Relaxed structures from a DFT study of interstitial H near the interface of Si3N4 on the polar faces of GaN

They can include metastable forms and reference structures, such as a clean host or a free molecule. Learned potentials proposed many of the starting structures, and made any amorphous part.

A periodic cell (Ga75H22N146Si50, net moment 1 μB), relaxed in r2SCAN:
293
Lattice="11.4786 0 0 -0.4415 11.4701 0 -0.2932 -0.2245 23.9293" pbc="T T T"
N 10.184 1.233 0.462
N 0.049 6.62 0.539
N 9.196 4.4 0.69
N 1.706 0.427 0.837
N 7.017 1.962 0.788
N 3.869 2.706 0.835
N 0.782 3.562 0.841
N 6.134 4.974 0.753
N 2.183 8.852 0.819
N 10.554 9.63 0.773
N 4.335 11.088 0.754
N 3.072 5.77 0.857
N 8.316 7.351 0.913
N 5.28 8.074 0.88
N 7.439 10.399 0.987
Ga 8.759 2.496 1.255
Ga 10.147 7.834 1.335
Ga 9.249 10.967 1.311
Ga 6.557 0.266 1.434
Ga 3.396 0.889 1.444
Ga 0.425 1.674 1.365
Ga 5.716 3.164 1.408
Ga 10.966 4.87 1.417
Ga 7.854 5.558 1.448
Ga 4.763 6.261 1.408
Ga 1.798 7.024 1.357
Ga 0.855 10.177 1.375
Ga 2.602 4.08 1.46
Ga 7.014 8.615 1.542
Ga 3.934 9.338 1.472
N 0.368 1.737 3.337
N 8.807 2.502 3.269
N 10.977 4.829 3.336
N 1.702 7.086 3.342
N 10.114 7.843 3.299
N 9.231 10.934 3.291
N 6.546 0.193 3.388
N 3.487 0.943 3.393
N 5.667 3.257 3.363
N 2.582 3.998 3.401
N 7.881 5.547 3.369
N 4.824 6.315 3.376
N 7.011 8.611 3.448
N 3.919 9.363 3.393
N 0.824 10.119 3.35
Ga 1.693 0.445 3.98
Ga 10.102 1.233 3.987
Ga 7.024 1.991 3.955
Ga 3.912 2.729 4.019
Ga 0.813 3.506 3.993
Ga 9.218 4.266 3.975
Ga 6.11 5.028 4.012
Ga 3.033 5.804 3.975
Ga -0.044 6.6 4.007
Ga 8.359 7.333 4.004
Ga 5.238 8.083 4.044
Ga 2.131 8.859 4.008
Ga 10.54 9.643 3.966
Ga 7.467 10.424 3.997
Ga 4.356 11.153 4.044
N 10.096 1.221 5.95
N 7.011 1.985 5.924
N 0.811 3.508 5.947
N 9.216 4.274 5.926
N 3.023 5.804 5.938
N 8.345 7.343 5.946
N 10.531 9.646 5.927
N 7.457 10.412 5.949
N 1.691 0.455 5.952
N 3.905 2.74 5.968
N 6.117 5.032 5.953
N -0.065 6.582 5.954
N 5.229 8.095 5.978
N 2.133 8.874 5.957
N 4.346 11.158 5.987
Ga 6.562 0.206 6.59
Ga 3.448 0.963 6.611
Ga 0.382 1.729 6.617
Ga 8.766 2.491 6.579
Ga 5.676 3.242 6.582
Ga 2.578 4.022 6.59
Ga 10.98 4.787 6.583
Ga 7.886 5.552 6.555
Ga 4.786 6.299 6.588
Ga 1.713 7.085 6.583
Ga 10.104 7.877 6.593
Ga 7.006 8.623 6.566
Ga 3.896 9.369 6.6
Ga 0.811 10.149 6.611
Ga 9.218 10.909 6.602
N 8.756 2.497 8.531
N 5.663 3.237 8.532
N 2.571 4.018 8.547
N 10.986 4.79 8.534
N 7.877 5.565 8.492
N 4.784 6.29 8.535
N 1.711 7.09 8.524
N 10.104 7.905 8.542
N 6.993 8.627 8.509
N 3.886 9.357 8.539
N 6.543 0.194 8.551
N 3.44 0.967 8.566
N 0.383 1.726 8.591
N 0.811 10.149 8.583
N 9.21 10.909 8.563
Ga 9.199 4.3 9.124
Ga 6.125 5.018 9.145
Ga -0.06 6.6 9.13
Ga 8.329 7.354 9.114
Ga 5.229 8.085 9.128
Ga 10.08 1.227 9.192
Ga 6.989 1.98 9.177
Ga 3.892 2.751 9.203
Ga 0.826 3.514 9.232
Ga 3.007 5.801 9.184
Ga 2.128 8.86 9.215
Ga 7.439 10.397 9.179
Ga 4.312 11.141 9.163
Ga 1.702 0.442 9.276
Ga 10.54 9.68 9.278
N 9.185 4.339 11.049
N -0.072 6.633 11.048
N 8.334 7.378 11.028
N 10.05 1.242 11.134
N 6.982 1.964 11.143
N 6.132 4.988 11.094
N 2.992 5.803 11.127
N 5.235 8.053 11.064
N 7.418 10.395 11.147
N 4.264 11.095 11.098
N 3.884 2.76 11.158
N 0.813 3.527 11.228
N 2.132 8.834 11.173
N 1.707 0.428 11.26
N 10.542 9.743 11.312
Ga 10.947 4.868 11.649
Ga 6.464 0.16 11.696
Ga 8.759 2.564 11.699
Ga 7.859 5.625 11.712
Ga 4.785 6.255 11.68
Ga 10.081 7.897 11.725
Ga 6.987 8.588 11.696
Ga 3.919 9.285 11.741
Ga 3.48 0.968 11.847
Ga 0.339 1.712 11.847
Ga 5.656 3.222 11.76
Ga 1.662 7.049 11.805
Ga 2.587 4.054 11.904
Ga 9.112 10.998 11.866
Ga 0.915 10.104 12.008
H 3.761 1.136 13.431
H 0.195 1.52 13.383
N 6.078 0.011 13.523
N 8.907 2.945 13.556
N 10.772 5.195 13.58
N 8.063 5.778 13.63
N 4.992 6.106 13.571
N 9.984 7.818 13.621
N 6.968 8.283 13.586
N 1.382 7.117 13.725
N 4.035 8.681 13.733
N 5.552 3.14 13.849
N 2.92 4.281 13.778
N 8.984 -0.018 13.944
H -0.039 4.528 14
N 1.533 9.806 13.963
H 6.523 3.387 14.078
Si 9.127 4.57 14.081
Si 8.389 7.422 14.146
H 4.237 9.616 14.12
Si 5.475 7.608 14.178
Si 4.525 4.66 14.325
Si -0.236 6.831 14.261
H 0.42 2.649 14.442
Si 5.551 1.329 14.547
Si 2.357 8.325 14.471
H 9.278 10.955 14.498
Si 6.909 11.167 14.615
Si 8.794 1.704 14.718
N 0.525 3.391 15.14
Si 2.146 3.904 15.247
N 7.209 1.361 15.29
Si 0.851 10.578 15.261
N 1.47 0.791 15.501
N 9.19 4.331 15.748
N 10.629 10.627 15.699
N 3.338 2.734 15.819
N 8.46 7.873 15.85
N 4.587 0.446 15.86
N 10.065 1.828 15.903
N 5.67 7.62 15.887
N 6.464 10.148 15.887
N -0.402 6.788 16.014
N 4.672 4.846 16.05
Si 2.974 1.173 16.245
Si 10.588 3.445 16.168
N 2.771 8.006 16.155
Si -0.149 0.79 16.291
H 9.037 5.12 16.362
N 1.931 5.237 16.391
Si 7.006 8.579 16.42
Si 4.53 3.352 16.921
Si 9.795 7.598 16.91
Si 4.35 7.9 16.88
N 1.252 10.004 16.899
Si 5.146 10.82 16.858
H 6.455 2.097 17.031
Si 0.485 5.739 17.149
Si 3.425 5.385 17.193
Si -0.399 10.194 17.323
N 4.189 9.542 17.509
H 8.22 10.935 17.482
N 11.07 4.168 17.615
Si 2.465 9.123 17.593
N 5.712 2.413 17.66
H 6.843 5.992 17.829
N 2.579 1.325 17.902
N -0.154 0.319 18.026
N 10.291 8.912 17.987
N 9.424 6.42 18.087
N 4.053 6.684 18.092
N 7.082 8.728 18.115
N 6.606 0.064 18.226
N 3.508 3.984 18.175
H 1.998 0.604 18.302
N 0.626 6.733 18.58
Si 7.522 10.379 18.708
Si 7.955 5.983 18.792
Si 2.726 2.691 18.907
Si 5.759 1.405 19.143
Si 10.08 3.852 19.059
N 9.663 2.175 19.191
N 2.11 8.829 19.339
N 8.4 4.434 19.375
Si 10.595 6.482 19.375
Si 10.398 0.642 19.483
H 8.687 2.163 19.472
Si 6.553 8.154 19.683
Si 10.157 9.282 19.718
N 9.053 10.634 19.703
Si 4.304 6.293 19.816
N 5.006 -0.14 19.923
N 4.027 2.187 19.946
Si 1.621 7.249 19.945
N 1.445 3.008 20.022
N 10.989 4.943 20.065
N 5.449 4.909 20.161
N 7.524 6.865 20.232
N 4.941 7.932 20.248
N 6.714 9.789 20.24
N 2.6 5.854 20.272
N 9.95 7.734 20.339
N 6.463 2.501 20.356
N 2.179 0.314 20.498
Si 7.137 4.08 20.451
Si 1.186 4.642 20.62
Si 1.762 10.046 20.592
Si 4.938 3.365 20.738
N 0.036 9.853 20.675
Si 3.818 0.671 20.782
Si 4.864 9.722 20.773
Si 1.178 1.576 21.087
N 11.053 0.917 21.195
H -0.327 10.664 21.192
Si 8.718 7.358 21.466
H 0.223 8.219 21.549
N 0.748 7.344 21.578
N 3.198 9.89 21.658
Si 7.337 10.108 21.84
N 8.408 0.299 22.161
N 7.37 4.319 22.188
N 0.812 4.811 22.325
N 8.234 8.738 22.307
N 4.128 0.942 22.444
N 4.504 3.628 22.376
N 9.571 6.004 22.361
N 5.599 10.148 22.37
Si 9.846 1.252 22.525
N 10.144 3.029 22.533
H 7.622 0.794 22.6
N 1.712 2.28 22.567
H 5.47 6.115 22.556
Si -0.137 6.217 22.645
Si 8.986 4.389 22.845
Si 5.783 4.723 22.935
Si 4.121 10.821 22.934
Si 0.407 3.342 23.049
Si 3.452 2.388 23.05
H 1.94 8.622 23.726
H 10.183 9.39 23.681
H 7.968 7.286 23.831
H 5.028 7.9 23.789
H 6.99 10.065 23.923

A periodic cell (Ga75H22N146Si50, net moment 1 μB), relaxed in r2SCAN:
293
Lattice="11.4786 0 0 -0.4415 11.4701 0 -0.2932 -0.2245 23.9293" pbc="T T T"
H 7.245 10.298 0.013
N 10.166 1.223 0.431
N 0.038 6.626 0.531
N 9.185 4.399 0.674
N 1.691 0.428 0.82
N 6.995 1.961 0.776
N 3.842 2.71 0.831
N 0.765 3.561 0.829
N 6.136 4.975 0.755
N 3.062 5.772 0.842
N 2.172 8.853 0.819
N 10.544 9.631 0.77
N 4.306 11.086 0.775
N 8.308 7.352 0.916
N 5.268 8.073 0.88
N 7.421 10.4 1
Ga 8.737 2.494 1.25
Ga 10.139 7.837 1.342
Ga 9.237 10.966 1.313
Ga 6.535 0.272 1.444
Ga 0.409 1.671 1.354
Ga 5.697 3.165 1.405
Ga 10.952 4.87 1.415
Ga 4.754 6.258 1.407
Ga 1.791 7.025 1.357
Ga 0.846 10.179 1.377
Ga 3.373 0.897 1.452
Ga 2.588 4.086 1.459
Ga 7.85 5.558 1.454
Ga 3.921 9.332 1.486
Ga 7.001 8.61 1.551
N 0.361 1.739 3.325
N 8.799 2.505 3.258
N 10.971 4.831 3.33
N 1.699 7.087 3.338
N 10.111 7.845 3.3
N 0.82 10.122 3.348
N 9.225 10.937 3.286
N 6.537 0.197 3.392
N 3.478 0.947 3.396
N 5.658 3.259 3.359
N 2.575 4.002 3.397
N 7.879 5.548 3.37
N 4.819 6.314 3.373
N 3.915 9.362 3.401
N 7.006 8.611 3.452
Ga 1.686 0.449 3.981
Ga 10.095 1.237 3.981
Ga 7.017 1.996 3.956
Ga 3.905 2.734 4.021
Ga 0.807 3.509 3.99
Ga 9.215 4.267 3.976
Ga 6.107 5.029 4.013
Ga 3.029 5.806 3.979
Ga -0.046 6.6 4.006
Ga 8.357 7.334 4.007
Ga 5.233 8.081 4.049
Ga 2.127 8.86 4.011
Ga 10.536 9.646 3.967
Ga 7.461 10.426 3.998
Ga 4.348 11.156 4.047
N 10.098 1.227 5.944
N 7.012 1.991 5.923
N 0.816 3.513 5.945
N 9.221 4.277 5.926
N 3.029 5.806 5.942
N 8.349 7.344 5.946
N 10.536 9.648 5.926
N 7.459 10.415 5.949
N 1.694 0.46 5.95
N 3.908 2.746 5.971
N 6.121 5.034 5.955
N -0.058 6.582 5.952
N 5.232 8.096 5.982
N 2.137 8.875 5.959
N 4.348 11.161 5.99
Ga 6.565 0.212 6.586
Ga 3.452 0.968 6.611
Ga 0.386 1.735 6.609
Ga 8.768 2.496 6.575
Ga 5.679 3.247 6.586
Ga 2.582 4.025 6.593
Ga 10.986 4.79 6.583
Ga 7.891 5.555 6.556
Ga 4.79 6.301 6.592
Ga 1.718 7.087 6.585
Ga 10.11 7.876 6.586
Ga 7.01 8.624 6.563
Ga 3.901 9.372 6.601
Ga 0.818 10.153 6.607
Ga 9.222 10.914 6.594
N 6.552 0.202 8.549
N 8.762 2.506 8.531
N 5.674 3.244 8.542
N 10.999 4.796 8.54
N 7.887 5.572 8.497
N 4.795 6.294 8.542
N 1.725 7.092 8.531
N 10.117 7.903 8.537
N 7.004 8.627 8.509
N 3.901 9.361 8.545
N 3.453 0.974 8.572
N 0.398 1.735 8.586
N 2.584 4.024 8.556
N 0.831 10.156 8.583
N 9.221 10.916 8.559
Ga 9.211 4.307 9.121
Ga 6.137 5.025 9.148
Ga -0.046 6.605 9.13
Ga 8.344 7.359 9.111
Ga 5.243 8.087 9.131
Ga 10.094 1.24 9.17
Ga 6.999 1.983 9.181
Ga 3.905 2.758 9.206
Ga 0.839 3.519 9.232
Ga 3.021 5.805 9.19
Ga 2.143 8.863 9.21
Ga 10.556 9.678 9.25
Ga 7.445 10.4 9.158
Ga 4.326 11.147 9.159
Ga 1.713 0.453 9.268
N 8.36 7.385 11.035
N 10.074 1.263 11.116
N 9.204 4.35 11.053
N 6.155 4.998 11.103
N 3.015 5.805 11.141
N -0.049 6.64 11.058
N 5.259 8.053 11.074
N 7.43 10.397 11.13
N 4.284 11.1 11.105
N 7.001 1.964 11.157
N 3.908 2.767 11.174
N 0.833 3.533 11.239
N 2.159 8.836 11.178
N 1.734 0.446 11.28
N 10.57 9.746 11.293
Ga 10.968 4.874 11.642
Ga 6.488 0.155 11.703
Ga 8.778 2.573 11.69
Ga 7.881 5.635 11.708
Ga 4.806 6.258 11.694
Ga 10.107 7.909 11.716
Ga 7.011 8.595 11.69
Ga 3.946 9.287 11.741
Ga 3.515 0.977 11.822
Ga 0.353 1.722 11.845
Ga 5.685 3.235 11.771
Ga 1.687 7.054 11.806
Ga 9.136 11.005 11.771
Ga 2.605 4.058 11.913
Ga 0.936 10.114 11.973
H 0.189 1.534 13.387
N 6.074 -0.064 13.528
H 3.952 1.195 13.497
N 8.937 2.971 13.549
N 10.8 5.208 13.59
N 8.103 5.804 13.637
N 5.015 6.103 13.597
N 10.028 7.854 13.636
N 7.002 8.293 13.59
N 1.422 7.114 13.742
N 4.083 8.665 13.749
N 5.566 3.158 13.838
N 2.941 4.266 13.796
N 8.958 0.063 13.907
H -0.007 4.541 13.996
N 1.614 9.788 13.976
H 6.532 3.376 14.099
Si 9.155 4.586 14.079
Si 8.424 7.441 14.137
H 4.284 9.609 14.116
Si 5.52 7.602 14.185
Si 4.554 4.643 14.334
Si -0.199 6.837 14.261
H 9.316 11.063 14.309
H 0.422 2.641 14.429
Si 5.456 1.288 14.484
Si 2.425 8.3 14.482
Si 6.913 11.194 14.616
Si 8.759 1.743 14.705
N 7.171 1.385 15.239
N 0.538 3.358 15.155
Si 2.163 3.883 15.255
Si 0.988 10.552 15.274
H 9.978 9.932 15.414
N 1.463 0.751 15.548
N 9.196 4.313 15.746
N 10.72 10.553 15.726
N 3.336 2.696 15.837
N 8.518 7.93 15.847
N 4.604 0.395 15.906
N 10.053 1.801 15.911
N 5.733 7.623 15.902
N 6.587 10.175 15.925
N -0.377 6.785 16.017
N 4.692 4.801 16.071
Si 10.599 3.435 16.167
N 2.832 8.012 16.178
Si -0.139 0.806 16.312
Si 3.001 1.142 16.304
H 9.038 5.091 16.373
N 1.944 5.23 16.391
Si 7.052 8.596 16.439
Si 9.823 7.571 16.908
Si 4.412 7.886 16.898
N 1.361 10.031 16.93
Si 5.262 10.846 16.918
H 6.384 2.014 17.021
Si 4.522 3.308 16.96
Si 3.444 5.37 17.191
Si 0.499 5.729 17.152
Si -0.242 10.184 17.439
N 4.287 9.53 17.548
N 11.064 4.187 17.606
Si 2.567 9.119 17.626
N 5.675 2.322 17.695
H 6.817 6.032 17.826
N 2.578 1.338 17.94
N -0.137 0.309 18.011
N 10.338 8.911 17.953
N 9.397 6.428 18.087
N 4.075 6.667 18.096
N 6.856 0.106 18.167
N 3.49 3.978 18.182
N 7.106 8.754 18.152
H 2.132 0.575 18.421
N 0.607 6.726 18.587
H 8.727 2.117 18.662
Si 7.925 5.975 18.792
Si 2.668 2.723 18.939
Si 7.367 10.348 18.881
Si 10.058 3.867 19.048
Si 5.909 1.259 19.137
N 9.638 2.184 19.107
N 8.355 4.408 19.323
N 2.115 8.824 19.34
Si 10.351 0.674 19.445
Si 10.57 6.491 19.376
N 8.979 10.658 19.5
Si 6.506 8.11 19.719
Si 10.096 9.276 19.666
Si 4.285 6.253 19.823
N 4.971 -0.083 19.938
Si 1.609 7.241 19.946
N 1.29 3.01 19.959
N 3.809 2.286 20.118
N 10.927 4.955 20.069
N 5.432 4.881 20.153
N 7.5 6.842 20.243
N 6.4 2.456 20.35
N 2.571 5.836 20.266
N 9.898 7.749 20.319
N 4.898 7.904 20.266
N 6.639 9.74 20.314
Si 7.117 4.019 20.43
N 2.144 0.299 20.506
Si 1.122 4.632 20.614
N -0.025 9.88 20.577
Si 1.729 10.043 20.592
Si 3.779 0.726 20.795
Si 4.897 3.351 20.75
Si 4.783 9.722 20.803
N 10.993 0.917 21.131
Si 1.134 1.583 21.055
H -0.378 10.698 21.094
Si 8.692 7.35 21.475
H 0.165 8.212 21.514
N 0.707 7.35 21.552
N 3.142 9.859 21.677
Si 7.26 10.085 21.916
N 8.364 0.275 22.135
N 7.367 4.284 22.162
N 0.773 4.816 22.316
N 8.21 8.737 22.304
N 4.522 3.623 22.404
N 9.549 6.01 22.354
N 5.53 10.137 22.397
H 7.566 0.813 22.498
N 4.082 0.927 22.466
Si 9.804 1.245 22.513
N 1.68 2.29 22.529
N 10.125 3.02 22.507
H 5.502 6.103 22.546
Si -0.16 6.224 22.654
Si 8.971 4.379 22.833
Si 5.791 4.709 22.941
Si 3.433 2.395 23.045
Si 0.382 3.339 23.042
Si 4.055 10.818 22.964
H 1.939 8.627 23.727
H 10.181 9.393 23.678
H 7.957 7.278 23.835
H 5.012 7.902 23.79

A periodic cell (Ga75H22N146Si50, charge +1), relaxed in r2SCAN:
293
Lattice="11.4786 0 0 -0.4415 11.4701 0 -0.2932 -0.2245 23.9293" pbc="T T T"
H 7.244 10.3 0.026
N 10.16 1.229 0.446
N 0.032 6.628 0.543
N 9.182 4.402 0.688
N 1.686 0.432 0.837
N 6.992 1.964 0.794
N 3.839 2.712 0.84
N 0.762 3.565 0.838
N 6.131 4.979 0.765
N 2.168 8.856 0.832
N 10.54 9.634 0.784
N 4.302 11.091 0.785
N 3.057 5.776 0.86
N 8.304 7.354 0.929
N 5.265 8.078 0.895
N 7.418 10.403 1.014
Ga 8.736 2.497 1.256
Ga 9.233 10.97 1.32
Ga 0.404 1.677 1.361
Ga 5.692 3.17 1.411
Ga 10.95 4.872 1.422
Ga 4.751 6.262 1.415
Ga 1.785 7.029 1.366
Ga 10.135 7.84 1.35
Ga 0.842 10.183 1.387
Ga 6.53 0.274 1.451
Ga 3.37 0.901 1.459
Ga 2.584 4.087 1.466
Ga 7.845 5.56 1.462
Ga 3.917 9.336 1.495
Ga 6.998 8.613 1.562
N 0.357 1.742 3.337
N 8.797 2.505 3.271
N 10.968 4.833 3.341
N 10.107 7.847 3.312
N 9.222 10.938 3.299
N 6.534 0.197 3.403
N 3.474 0.949 3.407
N 5.655 3.261 3.37
N 2.571 4.003 3.407
N 7.876 5.55 3.382
N 4.815 6.317 3.385
N 1.694 7.09 3.351
N 3.911 9.364 3.413
N 0.816 10.124 3.361
N 7.003 8.613 3.465
Ga 1.682 0.451 3.987
Ga 10.093 1.238 3.99
Ga 7.013 1.997 3.959
Ga 3.902 2.735 4.027
Ga 0.804 3.51 3.997
Ga 9.211 4.268 3.982
Ga 6.102 5.03 4.019
Ga 3.025 5.807 3.982
Ga -0.05 6.603 4.015
Ga 8.353 7.335 4.016
Ga 2.123 8.863 4.02
Ga 10.533 9.647 3.975
Ga 7.457 10.428 4.006
Ga 5.23 8.083 4.057
Ga 4.344 11.158 4.055
N 7.009 1.989 5.931
N 9.217 4.277 5.935
N 3.023 5.807 5.948
N 10.532 9.649 5.937
N 1.689 0.459 5.961
N 10.096 1.226 5.956
N 3.904 2.745 5.979
N 0.811 3.512 5.954
N 6.117 5.034 5.963
N -0.064 6.584 5.964
N 8.346 7.346 5.959
N 5.229 8.097 5.992
N 2.132 8.877 5.97
N 7.456 10.415 5.96
N 4.344 11.161 6
Ga 6.561 0.211 6.593
Ga 3.447 0.968 6.617
Ga 0.383 1.733 6.62
Ga 8.765 2.494 6.582
Ga 5.675 3.245 6.588
Ga 2.579 4.026 6.596
Ga 10.982 4.79 6.587
Ga 7.886 5.554 6.561
Ga 4.785 6.301 6.595
Ga 1.715 7.088 6.59
Ga 10.106 7.879 6.598
Ga 7.006 8.626 6.572
Ga 3.896 9.373 6.608
Ga 0.812 10.153 6.617
Ga 9.219 10.914 6.603
N 8.762 2.5 8.538
N 5.67 3.24 8.543
N 10.996 4.792 8.544
N 7.883 5.568 8.503
N 4.79 6.292 8.546
N 1.721 7.092 8.536
N 7.001 8.628 8.522
N 6.55 0.198 8.559
N 3.448 0.971 8.577
N 0.394 1.73 8.598
N 2.58 4.022 8.558
N 10.113 7.907 8.554
N 3.895 9.36 8.551
N 0.823 10.154 8.595
N 9.219 10.913 8.568
Ga 9.209 4.302 9.121
Ga 6.129 5.02 9.146
Ga -0.048 6.602 9.13
Ga 8.338 7.356 9.114
Ga 5.236 8.085 9.131
Ga 10.091 1.232 9.186
Ga 6.996 1.982 9.182
Ga 3.9 2.755 9.209
Ga 0.837 3.516 9.235
Ga 3.016 5.803 9.193
Ga 2.138 8.862 9.218
Ga 7.447 10.402 9.173
Ga 4.321 11.145 9.165
Ga 1.713 0.448 9.281
Ga 10.551 9.685 9.27
N 8.351 7.377 11.043
N 10.071 1.248 11.13
N 9.203 4.342 11.053
N 6.142 4.989 11.104
N 3.01 5.804 11.143
N -0.051 6.636 11.057
N 5.249 8.05 11.075
N 7.434 10.399 11.147
N 4.28 11.098 11.108
N 6.997 1.964 11.155
N 3.9 2.763 11.171
N 0.831 3.529 11.239
N 2.152 8.836 11.182
N 1.73 0.436 11.281
N 10.563 9.749 11.316
Ga 10.968 4.868 11.643
Ga 6.481 0.159 11.703
Ga 8.777 2.563 11.69
Ga 7.871 5.613 11.688
Ga 4.799 6.255 11.699
Ga 10.11 7.905 11.703
Ga 6.998 8.598 11.677
Ga 3.938 9.288 11.743
Ga 3.506 0.974 11.846
Ga 5.673 3.223 11.769
Ga 1.685 7.053 11.81
Ga 9.132 11.006 11.842
Ga 0.354 1.717 11.854
Ga 2.604 4.056 11.918
Ga 0.938 10.109 12.005
H 0.199 1.522 13.39
N 6.085 -0.031 13.531
H 3.868 1.159 13.458
N 8.951 2.951 13.544
N 10.796 5.202 13.586
N 8.076 5.759 13.64
N 5.018 6.102 13.602
N 10.002 7.818 13.62
N 6.995 8.281 13.584
N 1.408 7.124 13.74
N 5.569 3.143 13.847
N 2.945 4.275 13.795
N 4.074 8.678 13.751
N 9.007 0.006 13.927
H -0.014 4.531 14.002
Si 8.399 7.39 14.038
N 1.574 9.806 13.964
H 6.538 3.373 14.092
Si 9.162 4.561 14.08
H 4.275 9.621 14.122
Si 5.504 7.605 14.19
Si 4.553 4.643 14.346
Si -0.205 6.827 14.258
H 0.439 2.644 14.446
Si 5.521 1.313 14.525
Si 2.398 8.329 14.48
H 9.318 10.999 14.462
Si 6.935 11.204 14.606
Si 8.807 1.724 14.709
N 0.543 3.385 15.147
N 7.215 1.387 15.248
Si 2.17 3.891 15.259
Si 0.892 10.575 15.257
N 1.489 0.784 15.508
H 9.041 8.972 15.48
N 9.204 4.316 15.746
N 10.659 10.593 15.705
N 3.355 2.716 15.836
N 8.58 8.102 15.817
N 4.626 0.432 15.895
N 10.076 1.816 15.91
N 5.745 7.624 15.913
N 6.578 10.197 15.92
N -0.382 6.78 16.016
N 4.704 4.815 16.079
Si 10.61 3.437 16.172
N 2.827 8.024 16.166
Si -0.13 0.779 16.284
Si 2.996 1.158 16.279
H 9.051 5.092 16.376
N 1.951 5.239 16.394
Si 6.995 8.647 16.47
Si 4.394 7.901 16.903
N 1.314 10.018 16.899
Si 5.252 10.876 16.924
Si 4.53 3.319 16.97
Si 9.895 7.582 16.965
H 6.411 2.04 17.052
Si 3.448 5.376 17.199
Si 0.506 5.718 17.162
Si -0.322 10.199 17.34
N 4.269 9.553 17.53
N 11.063 4.194 17.611
Si 2.531 9.147 17.61
N 5.685 2.338 17.709
H 6.799 6.036 17.834
N 2.582 1.34 17.926
N -0.141 0.312 18.014
N 10.341 8.915 17.975
N 9.37 6.435 18.076
N 4.073 6.678 18.098
N 6.851 0.113 18.176
N 3.492 3.983 18.188
N 7.099 8.761 18.162
H 2.06 0.594 18.359
N 0.589 6.729 18.586
H 8.725 2.118 18.669
Si 7.905 5.977 18.803
Si 2.669 2.717 18.935
Si 7.37 10.363 18.899
N 9.634 2.188 19.12
Si 10.053 3.864 19.055
Si 5.902 1.268 19.154
N 8.35 4.416 19.332
N 2.1 8.836 19.337
Si 10.362 0.677 19.435
Si 10.556 6.488 19.384
N 8.981 10.661 19.511
Si 6.497 8.117 19.736
Si 10.11 9.289 19.682
Si 4.277 6.261 19.828
N 4.97 -0.082 19.949
Si 1.598 7.254 19.946
N 1.297 3.014 19.964
N 3.82 2.283 20.11
N 10.919 4.955 20.075
N 5.426 4.889 20.162
N 7.493 6.85 20.25
N 2.56 5.846 20.26
N 9.889 7.752 20.318
N 4.888 7.913 20.272
N 6.638 9.745 20.324
N 6.4 2.462 20.366
Si 7.115 4.022 20.443
N 2.139 0.307 20.507
Si 1.123 4.637 20.617
N -0.029 9.877 20.627
Si 1.719 10.052 20.596
Si 3.773 0.728 20.798
Si 4.893 3.357 20.757
Si 4.774 9.729 20.812
N 10.988 0.926 21.14
Si 1.129 1.587 21.06
H -0.382 10.698 21.139
Si 8.69 7.356 21.483
H 0.167 8.222 21.528
N 0.699 7.352 21.557
N 3.135 9.866 21.683
Si 7.256 10.089 21.928
N 8.361 0.278 22.15
N 7.362 4.293 22.175
N 0.77 4.819 22.32
N 8.205 8.738 22.317
N 4.513 3.63 22.411
N 9.545 6.015 22.364
N 5.526 10.139 22.408
H 7.561 0.817 22.507
N 4.076 0.932 22.472
Si 9.8 1.251 22.513
N 1.675 2.293 22.538
N 10.119 3.025 22.521
H 5.494 6.112 22.56
Si -0.163 6.228 22.657
Si 8.967 4.385 22.844
Si 5.784 4.716 22.947
Si 0.379 3.343 23.048
Si 4.049 10.823 22.969
Si 3.428 2.398 23.051
H 1.934 8.631 23.739
H 10.179 9.396 23.692
H 7.954 7.282 23.848
H 5.01 7.908 23.804
